DFT results

rock-salt indium monoselenide, under uniaxial strain of +2% in the [001] direction
functional: DFT-r2SCAN
crystal density: 6.363 g/cm³
average distance from each atom to its closest neighbor: 2.908 angstrom
shortest center-to-vertex distance in the In coordination polyhedron: 2.908 angstrom
first-shell In bond distance (max.): 2.990 angstrom
mean lateral strain ε$_{lat}$: -0.798 %
experimental value: unstrained InSe (phase not stated): density = 5.55 g/cm³

Sc$_6$WO$_{12}$ in R$\bar{3}$
functional: HSE06+BSE
E$_b$ (lowest direct exciton): 1.079 eV
energy of the lowest optically active exciton: 4.301 eV
index of refraction n at a wavelength of 589 nm accounting for electron-hole attraction: 2.305